{"formula": "B2 TaMo", "case": "+1.8% shear strain between [001] and [110]", "xc": "LDA (VWN)", "density of electronic states g(E) within roughly 0.2 eV on either side of the Fermi level [states/eV per atom]": 0.580, "Fermi-surface average of v_F [10⁵ m/s]": 8.147}
{"formula": "tetragonal ThSbSe", "sg": "P4/nmm, tetragonal", "xc": "AM05", "remark": "doubtful", "density of electronic states g(E) within roughly 0.2 eV on either side of the Fermi level [states/eV per atom]": 0.430}
{"formula": "C15 YIr₂", "case": "-1.5% biaxial strain in the (001) plane", "xc": "DFT (r2SCAN)", "density of electronic states g(E) within roughly 0.2 eV on either side of the Fermi level [states/eV per atom]": 0.560, "elastic strain energy [meV atom⁻¹]": 7.983, "avg. in-plane stress (+ = tension) [GPa]": -4.780}
{"formula": "orthorhombic HfZr₂CN₂", "sg": "Imm2, orthorhombic", "xc": "DFT-PBEsol", "density of electronic states g(E) within roughly 0.2 eV on either side of the Fermi level [states/eV per atom]": 0.279}
{"formula": "monoclinic RhPtAl₂", "sg": "C2/m, monoclinic", "case": "on the lattice of RhCuAl2", "xc": "PW91", "density of electronic states g(E) within roughly 0.2 eV on either side of the Fermi level [states/eV per atom]": 0.548, "Fermi-surface average of v_F [10⁵ m/s]": 5.410}
{"formula": "cubic TiCoAl₂", "sg": "Fm3̄m, cubic", "case": "at 4.5 GPa", "xc": "DFT-PBEsol", "density of electronic states g(E) within roughly 0.2 eV on either side of the Fermi level [states/eV per atom]": 1.000, "Fermi-surface average of v_F [10⁵ m/s]": 1.872, "spin polarization around the Fermi energy [%]": 77.70}
{"formula": "In2GaP2Bi", "sg": "P3m1", "case": "-0.5% biaxial strain in the (0001) plane", "xc": "DFT (LDA)", "density of electronic states g(E) within roughly 0.2 eV on either side of the Fermi level [states/eV per atom]": 0.032, "elastic strain energy [meV atom⁻¹]": 0.545, "avg. in-plane stress (+ = tension) [GPa]": -0.670}
{"formula": "cubic Rb₂TeBrF₆", "sg": "Fm3̄m, cubic", "xc": "WC", "density of electronic states g(E) within roughly 0.2 eV on either side of the Fermi level [states/eV per atom]": 0.387}
{"formula": "orthorhombic molybdenum tetraboride (MoB₄)", "sg": "Immm, orthorhombic", "case": "+2% biaxial strain in the (001) plane", "xc": "DFT (LDA)", "density of electronic states g(E) within roughly 0.2 eV on either side of the Fermi level [states/eV per atom]": 0.097}
{"formula": "orthorhombic Ru₂CoNiAl₄", "sg": "Cmmm, orthorhombic", "xc": "SCAN", "density of electronic states g(E) within roughly 0.2 eV on either side of the Fermi level [states/eV per atom]": 0.420}
{"formula": "Mo2S3", "sg": "P21/m", "case": "+2.4% biaxial strain in the (100) plane", "xc": "GFN1-xTB (tight binding)", "remark": "doubtful: it relaxed to a cell whose proportions differ from the given one's by over 8%", "density of electronic states g(E) within roughly 0.2 eV on either side of the Fermi level [states/eV per atom]": 0.215, "elastic strain energy [meV atom⁻¹]": 6.655, "avg. in-plane stress (+ = tension) [GPa]": 2.215}
{"formula": "Al2Ag3In3", "sg": "P-6m2", "xc": "BLYP", "remark": "doubtful: it relaxed to a cell whose proportions differ from the given one's by over 8%", "density of electronic states g(E) within roughly 0.2 eV on either side of the Fermi level [states/eV per atom]": 0.421}